Computed values

Sr2Cu2ZrSe5 (C2/m), neutral Se interstitial, 30-atom cell by vdW-DF2 => theoretical widest DOS gap near the Fermi level EF 0.500 eV, theoretical HOMO-LUMO gap 0.500 eV
Ca₄Ir₄Ru₃Au (No. 10) by PET-OMat-S (machine-learned potential) => volume 18.4 Å3/atom
Rh₄SiP (No. 166), arsenic replacing phosphorus, on 1 of 4 sublattice sites by OFR2 => density of states within about 0.4 eV of the Fermi energy 0.567 states/eV per atom
Co₈Al(100) surface (No. 139), 11.1 Å slab by r2SCAN => net spin moment 1.57 μ_B/atom